Computed values

PbHo2S4 (Pnma) was studied in r2SCAN, where its mean vibrational wavenumber of the Pb sublattice equals 48 cm-1, its mean vibrational wavenumber of the Ho sublattice equals 104 cm-1 and its mean vibrational wavenumber of the S sublattice equals 220 cm-1.